DFT results

Rb3Mn2Cl4F3 [Imm2] / r2SCAN+U / distance to the convex hull: 34 meV/atom / ρ: 3.36 g/cc
C17H14O4 [P-1] / r2SCAN+rVV10 / distance to the convex hull: 249 meV/atom / cohesive energy: 5.18 eV per atom / ρ: 1.53 g/cc